DFT results

amorphous SiO2 surface at a coverage of 4.1 OH per nm², C atom (in C3H8HfN; bonded to 3 H and N) of the adsorbed product of the step O-H* + (O)2Hf(NEtMe)2* → (O)3Hf(NEtMe)* + HNEtMe (earlier: Hf(NEtMe)4 binds at O-H and loses NEtMe as HNEtMe, then the grafted group loses NEtMe as HNEtMe to another O-H), adsorbed at a surface density of 0.69 × 10¹⁴ per cm² by r2SCAN ΔSCF on r2SCAN+rVV10 geometries (remark: not checked against measurements; one small patch, and a learned potential made the glass; the surface is metastable, as it has a lower form; the product may have lower forms) => EB(C 1s) − EB(C 1s of C bonded to 3 H and one N in gaseous TEMAH) 0.59 eV, initial-state component of the C 1s XPS chemical shift relative to carbon bonded to 3 H and N in gaseous tetrakis(ethylmethylamido)hafnium 0.86 eV, contribution of final-state effects to the C 1s XPS shift relative to carbon bonded to 3 H and N in gaseous tetrakis(ethylmethylamido)hafnium -0.27 eV
Ru(0001) with a quarter monolayer of atomic oxygen adsorbed at hcp hollows in a (2×2) arrangement, C atom (bonded to 3 H and C; one of 2 alike) of intact adsorbed Ru(EtCp)2, adsorbed at a surface density of 0.99 × 10¹⁴ per cm² by r2SCAN ΔSCF on r2SCAN+rVV10 geometries (remark: not checked against measurements; the hole is probably overscreened in this small cell) => core-level C 1s binding-energy shift (relative to C bonded to 3 H and C in gaseous Ru(EtCp)2, after adding the adsorbate-free surface's work function) -0.19 eV, final-state (screening) part of the C 1s shift (relative to C bonded to 3 H and C in gaseous Ru(EtCp)2, after adding the adsorbate-free surface's work function) -1.32 eV